DFT results

Ni5GeB2 (space group I4/mcm) by DFT-r2SCAN => volume-specific absorption cross-section σ_abs/V of a small sphere in H₂O (400–700 nm) 21 μm²/μm³, volume-specific absorption cross-section σ_abs/V of a small sphere in H₂O (700–1350 nm) 5.2 μm²/μm³
N4 Si1 Ti3 (space group Pm-3m) by DFT-r2SCAN => volume-specific absorption cross-section σ_abs/V of a small sphere in H₂O (400–700 nm) 37 μm²/μm³, volume-specific absorption cross-section σ_abs/V of a small sphere in H₂O (700–1350 nm) 3.2 μm²/μm³
Ge1 Mn2 V1 (space group Fm-3m) by DFT-r2SCAN => volume-specific absorption cross-section σ_abs/V of a small sphere in H₂O (400–700 nm) 10 μm²/μm³, volume-specific absorption cross-section σ_abs/V of a small sphere in H₂O (700–1350 nm) 2.7 μm²/μm³
Ti2Mn2Sn (space group Cmmm) by DFT-r2SCAN => volume-specific absorption cross-section σ_abs/V of a small sphere in H₂O (400–700 nm) 14 μm²/μm³, volume-specific absorption cross-section σ_abs/V of a small sphere in H₂O (700–1350 nm) 5.4 μm²/μm³